r2SCAN gives a Zr₅Ge₃ contact on GaP(100) an interface energy of 0.03 J/m².
r2SCAN predicts that a CaAg contact on 3C-SiC(110) has an interface energy of 1.61 J/m².